Computed values

HSE06 ΔSCF on r2SCAN+rVV10 geometries run on Si(100)-(2×1), with one OH and one H on each dimer, and every OH on the same side of the row, surface Si atom (bonded to 3 Si, and to Si of the adsorbate; 1.6 Å below the adsorbate-free surface's top heavy atom) beside reacted SiF2 (turned into F2HOSi (with OH from the slab, on Si)), coverage 0.85 per nm² (remark: its lab check passed, but had no case like this; the surface is metastable, as it has a lower form; other products may be lower) finished: Si 2p3/2 binding energy (referenced to the vacuum level of the adsorbate-free surface, calibrated to one measured line) = 103.82 eV, Si 2p3/2 CLS relative to the substrate component = 0.14 eV